diamond(100)-(2×1), with one H on each dimer atom, after replacing 7.9 H per nm² by Cl, reaction H(surface) + 1/2 Cl2(g) → Cl(surface) + 1/2 H2(g), 1.01 nm^2 surface supercell by r2SCAN+rVV10 (remark: this method missed its lab check on metals) → average ΔE of reaction over the coverage range from zero to the present coverage -0.23 eV
clean (110)-oriented GaP surface, reaction GeH4(g) → GeH3* + H* (dissociative adsorption; GeH3 goes to the Ga atom and H to the P atom) at two bonded surface atoms (bare Ga and bare P), slab area 1.25 nm² per cell by r2SCAN+rVV10 (remark: its k-points omit Γ, so the gap may be too wide) → pre-reaction HOMO level of the slab relative to E_vac -5.79 eV, lowest unoccupied orbital energy of the unreacted slab on the vacuum scale -3.92 eV
an antiparallel bilayer of GaSe-type InS on ZrSe2 midway between AbC AccA and AbC BaaB stacking, sites lettered from the bottom, anions in capitals, strained to a common lattice by HSE06-D3(BJ) on r2SCAN+rVV10 geometries (remark: not checked against measurements) → potential step (top vacuum minus bottom vacuum) -14.5 mV
Cl-passivated Ge(001)-(2×1), reaction SiH2Cl2(g) + Cl* → H* + SiHCl3(g) (exchange with a surface group; the two bonds swap partners) at a surface Sn atom next to Ge, periodic surface cell, 2.56 nm² by transition-state theory on RPBE//r2SCAN+rVV10 (remark: not checked against measurements) → log10 of the reaction rate per free site in s⁻¹ from the gas at 1 Torr and 300 °C -16.1, log10 of the reaction rate per free site in s⁻¹ from the gas at 1 Torr and 400 °C -13.5, log10 of the reaction rate per free site in s⁻¹ from the gas at 1 Torr and 500 °C -11.7
alpha-Al₂O₃, Ge(Al)-Cl(O) pair, charge -1, spin 1/2, about C1 symmetry, nucleus: O with 4 Al at 1.87 to 1.99 Å, 2.78 Å from the atom with the most spin, mean of 2 alike by r2SCAN on HSE06 geometries (remark: in a test radical the isotropic part was over 25% off the all-electron value) → isotropic ¹⁷O hyperfine constant A_iso -61.1 MHz, ¹⁷O dipolar hyperfine coupling T (A∥ = a_iso + 2T) -6.32 MHz
bixbyite In2O3 in Ia-3, Sn on In's site next to Zn on In's site, charge +1, spin 1/2, on the In site with 6 O at a mean 2.19 Å and the In site with 6 O at a mean 2.19 Å, about C1 symmetry, nucleus: In with 6 O at 2.15 to 2.27 Å, 2.27 Å from the atom with the most spin by PBEsol on HSE06 geometries (remark: a lower, rearranged state exists) → ¹¹⁵In nuclear quadrupole coupling constant 155 MHz, Voronoi spin population of the atom -0.004 electrons
hydroxylated (101) face of α-cristobalite SiO₂ with 4.9 OH nm⁻² present as single silanols, band of the Si-O stretch of OH bonded to Si (mixed with the bend of OH bonded to Si; the lower in wavenumber of 2 such; one mode per cell) at the reacting site after the step O-H* + Ru(EtCp)(dmpd) → O-Ru(dmpd)* + EtCpH (dmpd = 2,4-dimethylpentadienyl), supercell cross-section 1.6 nm² by DFT-PBEsol (remark: not checked against measurements; the product may have lower forms) → out-of-plane IR intensity per cell 76 km/mol
H interstitial near the SiO₂/Si(001) interface (model 2), 1.3 Å from interface 1 into the Si, q = +1: bonded to 2 Si, q = -1: bonded to 1 Si by HISS (remark: one site in one model; the same calculation in HSE06 missed its lab check) → defect effective U parameter centered on charge state 0 0.55 eV